First-principles data

- Cs2BeTe2 (Ibam, orthorhombic): r2SCAN+rVV10 average Bader volume per Cs atom 41.5 Å^3, average Bader volume per Be atom 3.5 Å^3, average Bader volume per Te atom 54.1 Å^3
- GdMgAg (P-62m, hexagonal): DFT-r2SCAN average Bader volume per Gd atom 21.8 Å^3, average Bader volume per Mg atom 9.7 Å^3, average Bader volume per Ag atom 40.2 Å^3